Compound  Functional  Remark  Migration barrier of the interstitial H [eV]
H diffusion in bulk Mo  DFT-PBEsol  the same calculation in r2SCAN missed its lab check  0.16